First-principles data

Nb5Ru6Ga (No. 12); r2SCAN; Nb–Ru nearest-neighbor distance: 2.64 Å; Ru–Ga nearest-neighbor distance: 2.64 Å